Calculated properties

With DFT-PBEsol, we obtain for tetragonal In3Pd4Hf in I4/mmm, no. 139 a lowest optical phonon at the zone centre (negative if imaginary) of 66.66 cm⁻¹. Calculations on tetragonal Cu2PtCo in P4mm, no. 99 with MACE-MPA-0 (machine-learned potential) yield a lowest optical phonon at the zone centre (negative if imaginary) of 100.1 cm⁻¹.